Simulation summary

linear response in r²SCAN predicts that Al₃B₄ (aluminum boride) (R3̄m) (spin-orbit: if heavy) has a r2SCAN e-ph coupling parameter λ (incl. SOC correction, if any) of 0.49.

DFT (r2SCAN) gives the (001) facet of YWN₃ (yttrium tungsten nitride) (Pna2₁) (remark: may be polar) an E_surf of 1.81 J m⁻².

DFT (r2SCAN) gives FeRu₃Si₄ (iron ruthenium silicide) (R3̄m) a bulk modulus B of 274 GPa.

DFT (r2SCAN) predicts that WBeSiC₂ (P3m1) has a total magnetic moment per atom of 0.00 Bohr magnetons per atom.

DFT (r2SCAN) predicts that YGeSbTe₄ (P2₁/m) has a density of 5.66 g/cm³, a formation energy with respect to competing phases of 35 meV atom⁻¹ and a cohesive energy of 3.44 eV per atom.

DFT (r2SCAN) predicts that LiAs₃O₈ (Cmmm) has a volume of 9.1 Å3/atom.

DFT (LDA) predicts that LaCoSb₂ (lanthanum cobalt antimonide) (P4/nmm) has a density of 8.02 g/cm³, a formation energy with respect to competing phases of 52 meV atom⁻¹ and a density of states at the Fermi level of 0.65 per eV per atom.

hybrid DFT (HSE06) gives TlGa₃Al₄I₁₆ (thallium gallium aluminum iodide) (P1) a computed smallest direct gap of 3.76 eV.

AMSET without the carriers' screening of phonons (r²SCAN's bands fitted to HSE06's, with spin-orbit coupling) predicts that Cs₄HgGa₁₂Sb₆P₄ (I4̄2m) has an n-type carrier mobility at 900 K computed with AMSET of 51 cm² V⁻¹ s⁻¹, an n-type PF_max at 900 K calculated with AMSET of 42.0 μW/(cm K²), a S (AMSET, ne = 10¹⁹ cm⁻³, T = 900 K) of -441 μV/K, a peak n-type ZT at 900 K with an assumed lattice thermal conductivity of 1.99, an AMSET-calculated n-type mobility at 900 K along the axis with the second-highest mobility of 53 cm² V⁻¹ s⁻¹ and a 1/τ_POP (electrons, pure crystal, 900 K) of 65.6 per ps.

r²SCAN+rVV10 predicts that Ca₂AlGeO₆ (P2₁/c) has a ΔEf of -2.75 eV per atom.

DFT (r2SCAN) predicts that η-Ti₃Cu₃O has a r.m.s. velocity on the Fermi surface of 2.34 10⁵ m/s, an ωp,a of 2.63 eV, a plasma energy along the b direction of 2.63 eV and an intraband plasma frequency for c-axis polarisation of 2.63 eV.

hybrid DFT (HSE06) predicts that LiVN2 (I-42d) has a computed smallest direct gap of 2.68 eV.